First-principles data

According to r2SCAN with HSE06's shift, non-crystalline Ga9Se91 has a calculated optical band gap E_g from the Tauc plot of 1.432 eV.

At the r2SCAN + spin-orbit coupling level, electrons in Ge3TeSe2 (space group P21/m) (remark: The undoped crystal's own electrons and holes change the coefficient by 10 μV/K or more up to 10¹⁸ per cm³ at 300 K, up to 10¹⁹ at 600 K and up to 10²⁰ at 900 K, and the second set's often at heavier doping and lower temperature too. Those values hang on the gap, and on giving electrons and holes the same relaxation time. r2SCAN usually makes a gap too narrow. HSE06 gives these bands a gap of 0.42 eV) shows a maximum PF/τ at 600 K with a Seebeck coefficient of at least 100 μV/K in magnitude of 43 ×10¹⁰ W/(m K² s).

At the r2SCAN+rVV10 level, I4_1md NbP(001) on a F-43m LiZnN(110) substrate shows an interfacial dipole of 1.90 eV.

According to DFT (r2SCAN), a configurationally random alloy of Sn0.75Ir0.25O2 (space group P4_2/mnm, No. 136) has a formation energy from the elements of -1.6 eV atom⁻¹.

At the DFT (r2SCAN) level, Al4Fe7Zn (space group P-3m1, No. 164) shows a density of states at the Fermi level of 0.45 per eV per atom.

According to r2SCAN + spin-orbit coupling, CuNi2Rh (space group I4/mmm, No. 139) has a MCA constant of -0.30 MJ/m³ and an anisotropy energy E_ani of -0.029 meV per magnetic atom.

According to r2SCAN with HSE06 band edges, cobalt on the gallium site in Ag2BGaO4 (space group I-4, No. 82) (host decomposition products as atomic reservoirs) (remark: further charges may be stable) has a formation energy for E_F in the middle of the band gap of 0.60 eV.

At the r2SCAN + spin-orbit coupling level, holes in Al5C3N (space group P63/mmc) shows a peak thermoelectric power factor per relaxation time at room temperature of 12 ×10¹⁰ W/(m K² s), a peak thermoelectric power factor per relaxation time at 600 K of 37 ×10¹⁰ W/(m K² s) and a peak thermoelectric power factor per relaxation time at 900 K of 60 ×10¹⁰ W/(m K² s).

At the r2SCAN + spin-orbit coupling level, příbramite (CuSbSe2) (remark: The undoped crystal's own electrons and holes change the coefficient by 10 μV/K or more up to 10¹⁸ per cm³ at 600 K and up to 10²⁰ at 900 K, and the second set's often at heavier doping and lower temperature too. Those values, of which some even have their sign reversed, hang on the gap, and on giving electrons and holes the same relaxation time. r2SCAN usually makes a gap too narrow) shows a S_c (undoped, 300 K) of -767 μV K⁻¹.

At the DFT (r2SCAN) level, Sr2LaCoMnO7 (space group Cm) shows a Curie-Weiss temperature θ_CW of 141 K.

At the DFT (r2SCAN) level, Au2BaZn6 (space group P4/mmm, No. 123) shows an electric field gradient V_zz at Au of -10.6 ×10²¹ V/m² and a gold electric field gradient (EFG) asymmetry parameter of 0.00.

At the hybrid DFT (HSE06) level, an oxygen divacancy in alpha-quartz GeO2 shows a (0/-) level relative to the valence band maximum of 5.26 eV, a (0/-) level's depth below the conduction band minimum of 0.29 eV, a (-/2-) level relative to the valence band maximum of 5.48 eV and a (-/2-) level's depth below the conduction band minimum of 0.07 eV.

At the r2SCAN + spin-orbit coupling level, CoCrP2 (space group Pmc2_1, No. 26) shows a MCA constant of 0.037 MJ/m³ and an anisotropy energy E_ani of 0.011 meV per magnetic atom.

At the r2SCAN+rVV10 level, AuRb2Se4Ta (space group Fddd, No. 70) shows an electric field gradient V_zz at Au of -13.2 ×10²¹ V/m² and a gold electric field gradient (EFG) asymmetry parameter of 0.13.

According to DFT (r2SCAN), GaNbPt (space group P-6m2, No. 187) has an electric field gradient V_zz at Pt of 14.2 ×10²¹ V/m² and a platinum electric field gradient (EFG) asymmetry parameter of 0.00.

At the r2SCAN + spin-orbit coupling level, CuOSY (space group P4/nmm, No. 129) shows a Seebeck coefficient S of the undoped material at 900 K of -688 μV K⁻¹.

According to hybrid DFT (HSE06), CdCs2F6Rb (space group Fm-3m, No. 225) has a largest magnitude of the magnetisation integrated over one Cd-centred atomic sphere of 0.22 μB and a largest magnitude of the magnetisation integrated over one F-centred atomic sphere of 0.14 μB.

At the r2SCAN + spin-orbit coupling level, Pd5Pt (space group Cmmm) shows a MCA constant of 0.015 MJ/m³ and an anisotropy energy E_ani of 0.0014 meV per magnetic atom.

According to DFT (r2SCAN), CrRhIr (space group I4mm) has an electric field gradient V_zz at Ir of 5.30 ×10²¹ V/m², an iridium electric field gradient (EFG) asymmetry parameter of 0.42, a magnitude of e²qQ/h at the Ir site of 105 MHz and a highest zero-field quadrupole resonance frequency of the Ir nuclei of 53.8 MHz.

At the DFT (r2SCAN) level, BaLa2O7Sc2 (space group P4_2/mnm, No. 136) shows an electron-polaron mass m_pol of 1.9 m_e.

According to HSE06 + spin-orbit coupling, hole transport in beta-B2O3 has a S (900 K, doping 1e+18 cm⁻³) of 866 μV K⁻¹, a S (900 K, doping 1e+19 cm⁻³) of 668 μV K⁻¹, a S (900 K, doping 1e+20 cm⁻³) of 470 μV K⁻¹ and a S (900 K, doping 1e+21 cm⁻³) of 272 μV K⁻¹.

At the r2SCAN+rVV10 and r2SCAN level, ordered SrSe0.75S0.25 (space group R-3m, No. 166) shows a polaron mass for holes of 1.2 m_e.

According to r2SCAN + spin-orbit coupling, Co4Hf5Zn (space group P4/mmm, No. 123) has a MCA constant of 0.51 MJ/m³ and an anisotropy energy E_ani of 0.13 meV per magnetic atom.

According to DFT (r2SCAN), tetragonal Ba2Cu3O6Y (space group P4/mmm, No. 123) has a minimum spin-wave velocity of 6.6 km/s.

At the r2SCAN+rVV10 shifted to the HSE06 gap level, C12H12B2F4N4O (space group P2_1, No. 4) shows an ideal solar cell efficiency for a 0.5 μm thick absorber with direct absorption only of 1.6 %.

At the DFT (r2SCAN) level, LaScAu2 (space group P4/mmm) shows an electric field gradient V_zz at Au of -18.8 ×10²¹ V/m², a gold electric field gradient (EFG) asymmetry parameter of 0.00, a magnitude of e²qQ/h at the Au site of 249 MHz and a highest zero-field quadrupole resonance frequency of the Au nuclei of 124 MHz.

According to r2SCAN+rVV10 shifted to the HSE06 gap, AuI6Na2Te (space group P1, No. 1) has an absorption coefficient at 589 nm from direct transitions of 21 per μm.

At the HSE06 + spin-orbit coupling level, hole transport in B3BiO6 (space group Pca2_1, No. 29) shows a peak thermoelectric power factor per relaxation time at room temperature of 19 ×10¹⁰ W/(m K² s), a peak thermoelectric power factor per relaxation time at 600 K of 35 ×10¹⁰ W/(m K² s) and a peak thermoelectric power factor per relaxation time at 900 K of 43 ×10¹⁰ W/(m K² s).

At the r2SCAN+rVV10 level, non-crystalline As8Se65Te27 shows a formation energy per atom (E_form) of 0.064 eV atom⁻¹.

According to r2SCAN + spin-orbit coupling, CrPt9Y2 (space group P4/mmm, No. 123) has a MCA constant of 0.40 MJ/m³ and an anisotropy energy E_ani of 0.49 meV per magnetic atom.

According to r2SCAN with HSE06 band edges, vanadium on the tantalum site in AgO3Ta (space group R-3c, No. 167) (host decomposition products as atomic reservoirs) (remark: further charges may be stable) has an E_form at the VBM (q = +1) of 0.43 eV and an E_form at the VBM (q = 0) of 1.41 eV.

At the r2SCAN+rVV10 level, FrRb2Au3P2 (space group R-3m) shows an electric field gradient V_zz at Au of -57.0 ×10²¹ V/m², a gold electric field gradient (EFG) asymmetry parameter of 0.05, a magnitude of e²qQ/h at the Au site of 755 MHz and a highest zero-field quadrupole resonance frequency of the Au nuclei of 377 MHz.